crystal & system & functional & remark & result \\
\hline
amorphous multicomponent oxide with In, Ga and Zn cations in a mole ratio of 2:3:1 & In atom (bonded to 5 O; 3.64 Å from the defect) at an O vacancy holding one H (charge -1; as H on metal; the missing O was bonded to 2 In and 2 Ga; nearest metals Ga at 1.8 Å, In at 2.4 Å, Ga at 2.5 Å, In at 3.1 Å and In at 3.3 Å) & LAK on r²SCAN geometries & such values missed their lab check, which had only other elements; a learned potential made the glass; it may ionize in a larger cell; metals trap two of the electrons, and in HSE06 such forms are almost never as stable as charge +1 & quadrupole coupling C_Q of ¹¹⁵In 197 MHz \\
amorphous multicomponent oxide with In, Ga and Zn cations in a mole ratio of 2:1:2 & In atom (bonded to 5 O; 2.73 Å from the defect) at interstitial H (charge +1; as a hydroxyl; nearest metals In at 2.5 Å, In at 2.5 Å, In at 2.7 Å, Zn at 3.0 Å and In at 3.3 Å) & HSE06 on r²SCAN geometries & such values missed their lab check, which had only other elements; a learned potential made the glass & quadrupole coupling C_Q of ¹¹⁵In 205 MHz \\
amorphous In-Zn-O with In:Zn = 2:1 & In atom (bonded to 5 O; 3.47 Å from the defect) at two interstitial H from a split H2 (charge 0; as one H on metal and a hydroxyl; the metals nearest to either H are Zn at 1.6 Å, Zn at 1.7 Å, In at 2.6 Å, Zn at 2.6 Å and In at 2.6 Å) & r²SCAN & such values missed their lab check, which had only other elements; a learned potential made the glass & quadrupole coupling C_Q of ¹¹⁵In -104 MHz; field-gradient asymmetry η 0.88 \\
amorphous In-Zn-O with In:Zn = 1:5 & In atom (bonded to 5 O; 3.15 Å from the defect) at interstitial H (charge -1; as H on metal; nearest metals Zn at 1.6 Å, In at 1.9 Å, Zn at 2.2 Å, Zn at 3.1 Å and In at 3.2 Å) & HSE06 on r²SCAN geometries & such values missed their lab check, which had only other elements; a learned potential made the glass; usually not the lowest form at this charge; includes a lasting rearrangement of the glass & quadrupole coupling C_Q of ¹¹⁵In -180 MHz \\
amorphous multicomponent oxide with In, Ga and Zn cations in a mole ratio of 4:1:1 & In atom (bonded to 5 O; to 6 O without the defect; 2.27 Å from the defect) at an O vacancy (charge 0; the missing O was bonded to 4 In; nearest metals In at 1.9 Å, In at 2.2 Å, In at 2.3 Å, In at 2.7 Å and In at 3.9 Å) & HSE06 on r²SCAN geometries & such values missed their lab check, which had only other elements; a learned potential made the glass & quadrupole coupling C_Q of ¹¹⁵In 356 MHz \\
amorphous In-Ga-O with In:Ga = 1:2 & In atom (bonded to 6 O; to 5 O without the defect; 2.96 Å from the defect) at interstitial H (charge -1; as a hydroxyl; nearest metals Ga at 2.3 Å, Ga at 2.5 Å, Ga at 2.5 Å, Ga at 2.6 Å and In at 3.0 Å) & HSE06 on r²SCAN geometries & such values missed their lab check, which had only other elements; a learned potential made the glass; metals trap two of the electrons, and in HSE06 such forms are almost never as stable as charge +1; includes a lasting rearrangement of the glass & quadrupole coupling C_Q of ¹¹⁵In -326 MHz \\
amorphous multicomponent oxide with In, Ga and Zn cations in a mole ratio of 3:2:1 & In atom (bonded to 5 O at 2.08 to 2.37 Å), defect-free, quenched sample 7 & r²SCAN & such values missed their lab check, which had only other elements; a learned potential made the glass & quadrupole coupling C_Q of ¹¹⁵In 275 MHz; field-gradient asymmetry η 0.82 \\
amorphous multicomponent oxide with In, Ga and Zn cations in a mole ratio of 1:3:6 & In atom (bonded to 5 O; 2.86 Å from the defect) at an O vacancy (charge +2; the missing O was bonded to 3 In and 1 Zn; nearest metals Zn at 2.4 Å, In at 2.4 Å, In at 2.5 Å, In at 2.7 Å and In at 2.9 Å) & LAK on r²SCAN geometries & such values missed their lab check, which had only other elements; a learned potential made the glass; includes a lasting rearrangement of the glass & quadrupole coupling C_Q of ¹¹⁵In 89 MHz \\